compound; system; theory; remark; result
(2×1)-reconstructed Si(100) carrying one H on every dimer atom; etch step (*Si)2(*SiH)SiF + HF(g) → (*Si)2SiF2 + *SiH2 (HF breaking the Si-Si dimer bond), 1.18 nm² cell; RPBE//r²SCAN+rVV10; not checked against measurements; "pre-reaction adsorption energy, negative for a bound state -0.07 eV; reaction energy with the separated reactants as the zero of energy -0.97 eV"
hydroxylated (101) surface of α-cristobalite SiO2 with 4.9 single silanol groups nm⁻²; "etch step (*NH)2(*O)SiF + HCl(g) → (*NH)(*O)SiClF···*NH2 (HCl adding across the Si-N back bond; NH in place of two of the site's O neighbours), 1.63 nm² cell"; RPBE//r²SCAN+rVV10; not checked against measurements; "pre-reaction adsorption energy, negative for a bound state -0.02 eV; reaction energy with the separated reactants as the zero of energy 0.51 eV"
H-covered 4H-SiC(0001) with bilayer steps; reaction Cl(g) + H* → HCl(g) (abstraction by a radical) at a surface C atom at a step's edge, 2.62 nm² cell; RPBE//r²SCAN+rVV10; "not checked against measurements; other bonds change too"; "adsorption energy prior to reaction, negative for binding -0.37 eV; ΔE_rxn from the separated reactants to the separated products -0.24 eV; reaction energy from separated reactants to adsorbed products, before desorption -0.16 eV; product desorption energy -0.08 eV"
otherwise H-covered Si(001)-2×1; reaction Ge2H6(g) → GeH3* + GeH3* (dissociative adsorption) at the two atoms of one dimer (bare Ge and bare Ge), 2.36 nm² cell; ωB97M-V//r²SCAN+rVV10; not checked against measurements; "adsorption energy prior to reaction, negative for binding -0.58 eV; reaction energy with the separated reactants as the zero of energy, to the product -2.38 eV"
β-Si3N4(0001) slab capped with 6.0 OH/nm² and 6.0 NH/nm²; etch step (*N)2(*NH)Si(OH) + H2O(g) → (*N)2Si(OH)2···*NH2 (H2O adding across the Si-N back bond (to *NH), with a neighbouring group of the surface as the proton's relay), 1.50 nm² cell; RPBE//r²SCAN+rVV10; "not checked against measurements; the surface is metastable, as it has a lower form"; "pre-reaction adsorption energy (negative = favorable) -0.23 eV; product energy minus the sum of the isolated reactant energies 1.66 eV"
clean m-HfO2(001); etch step CF3I(g) → CF3 (on 1 O) + I (on 2 Hf) (CF3I breaking its C-I bond), 1.06 nm² cell; RPBE//r²SCAN+rVV10; "not checked against measurements; the surface is metastable, as it has a lower form"; "pre-reaction adsorption energy, negative for a bound state 0.17 eV; reaction energy with the separated reactants as the zero of energy -1.43 eV"
pristine Mo(110) surface; reaction HfCl4 → HfCl3* + Cl* (dissociative adsorption), 1.12 nm² cell; rev-vdW-DF2//r²SCAN+rVV10; not checked against measurements; "adsorption energy prior to reaction, negative for binding -2.88 eV; reaction energy with the separated reactants as the zero of energy, to the product -2.85 eV; reaction energy relative to the separated reactants, product at the best site found -2.90 eV"
clean (111) surface of platinum; etch step CH3F(g) → CH3 (on 1 Pt) + F (on 1 Pt) (CH3F breaking its C-F bond), 1.07 nm² cell; r²SCAN+rVV10; "not checked against measurements; its electronic state is in doubt"; "pre-reaction adsorption energy, negative for a bound state -0.31 eV; reaction energy with the separated reactants as the zero of energy -0.43 eV"
otherwise hydrogen-covered 4H-SiC(11-20); "reaction SiH3Cl(g) → SiH3* + Cl* (dissociative adsorption; SiH3 goes to the C atom and Cl to the Si atom) at two bonded surface atoms (bare Si and bare C), 1.07 nm² cell"; HSE06-D3(BJ)//r²SCAN+rVV10; not checked against measurements; "adsorption energy prior to reaction, negative for binding -0.79 eV; reaction energy with the separated reactants as the zero of energy, to the product -2.98 eV"